First-principles data

NbGe (#198) was studied in HSE06 (remark: doubtful: it includes the strain energy of another functional's geometry), where its ΔEf equals -0.46 eV/atom.

A sheet of Ti2Te2P (#166) (1 layer) was studied in r²SCAN+D3(BJ), where its ΔEf equals -0.99 eV/atom.

UNi3Pt2 (Imm2) was studied in rVV10, where its ΔEf equals -0.41 eV/atom.

Within PET-OMat-S (machine-learned potential), AgRh3NiPt4 (#42) is found to have a ΔEf of 0.05 eV/atom.

Cu3Al (P63/mmc) was studied in r²SCAN+D3(BJ)-ATM, where its ΔEf equals -0.20 eV/atom. Experiment gives Cu3Al (phase not stated) a formation enthalpy of -16.8 kcal/mol (298 K).

Within r²SCAN+D3(BJ), Rh4Al (#87) is found to have a ΔEf of -0.41 eV/atom.

Within LDA, Co6HfZrTiSi6 (#42) (remark: doubtful: it includes the strain energy of another functional's geometry) is found to have a ΔEf of -0.83 eV/atom.

LuCuO2 (#166) was studied in MACE-MPA-0 (machine-learned potential), where its ΔEf equals -2.60 eV/atom.

Within HSE06, MnWIr6 (#187) (remark: not the ground state) is found to have a ΔEf of -0.31 eV/atom.

Mg6LaCu2 (P4/mmm) was studied in r²SCAN+rVV10 (remark: doubtful: it includes the strain energy of another functional's geometry), where its ΔEf equals -0.06 eV/atom.

Within r2SCAN, Fe13CoIr2 (P4/mmm) is found to have a ΔEf of -0.12 eV/atom.

TiSn2S6 (#148) was studied in MACE-MPA-0 (machine-learned potential) (remark: doubtful: it includes the strain energy of another functional's geometry), where its ΔEf equals -0.61 eV/atom.

Fe5Ir (#65) was studied in HSE06 (remark: doubtful: it includes the strain energy of another functional's geometry), where its ΔEf equals -0.18 eV/atom.

Within r²SCAN+rVV10, Mn2SnF6 (#162) (remark: doubtful: it includes the strain energy of another functional's geometry) is found to have a ΔEf of -2.69 eV/atom.

Zr6MnPb2 (P-62m) was studied in PET-OMat-S (machine-learned potential), where its ΔEf equals -0.23 eV/atom.

LiSnS2 (R-3m) was studied in optPBE-vdW (remark: doubtful: it includes the strain energy of another functional's geometry), where its ΔEf equals -0.86 eV/atom.

Ba2Sb2As3P (P1) was studied in LAK (remark: doubtful: it includes the strain energy of another functional's geometry), where its ΔEf equals -0.67 eV/atom.

Sr6ZrO8 (#225) was studied in MS2 (remark: doubtful: it includes the strain energy of another functional's geometry), where its ΔEf equals -2.96 eV/atom.

ZrAgZn2 (#225) was studied in HSE06 (remark: doubtful: it includes the strain energy of another functional's geometry), where its ΔEf equals -0.16 eV/atom.

W5RuIr4 (#123) was studied in PET-OMat-S (machine-learned potential), where its ΔEf equals -0.21 eV/atom.

Within vdW-DF, VRh (P4/mmm) (remark: doubtful: it includes the strain energy of another functional's geometry) is found to have a ΔEf of -0.35 eV/atom.

rhombohedral BaBiO3 (R-3) was studied in r2SCAN, where its ΔEf equals -1.99 eV/atom.

Ba2CoN2 (#12) was studied in PBEsol, where its ΔEf equals -0.53 eV/atom.

Within PBEsol, ordered NbPdSi0.25Ge0.75 (#6) is found to have a ΔEf of -0.61 eV/atom.